Computed values

At the r2SCAN meta-GGA level, LaMg2ScO5 in Cmcm shows a density of 4.91 g/cm³ and a cohesive energy of 6.17 eV/atom. According to r2SCAN+U, Ni3TiO5 in P-3 has a density of 5.68 g/cm³. According to r2SCAN+rVV10, BiAsS3 in P21/c has a density of 5.22 g/cm³ and an energy above competing phases of 3 meV/atom. According to r2SCAN meta-GGA, RbNaZn2Se3 in Pccn (nonmagnetic calculation) has a density of 4.33 g/cm³ and a cohesive energy of 2.84 eV/atom. At the r2SCAN+U+rVV10 level, CuWO3F2 in P21/m shows a density of 6.34 g/cm³ and an energy above competing phases of -10 meV/atom. At the r2SCAN meta-GGA level, TiCu3Au2 in Cmce shows a density of 12.36 g/cm³, an energy above competing phases of 38 meV/atom, a cohesive energy of 4.08 eV/atom and a states at Fermi level of 0.22 per eV per atom. According to r2SCAN+rVV10, NiTiTe4 in P4/nbm has a density of 6.53 g/cm³, an energy above competing phases of 272 meV/atom, a cohesive energy of 3.57 eV/atom and a states at Fermi level of 0.36 per eV per atom. According to r2SCAN meta-GGA, Ti4GeN2 in Cmcm has a density of 5.63 g/cm³, an energy above competing phases of 46 meV/atom, a cohesive energy of 6.01 eV/atom and a states at Fermi level of 0.46 per eV per atom.